{"compound": "CuGa2Si2As5", "space_group": "C2", "method": "r2SCAN", "computed direct band gap [eV]": 0.93}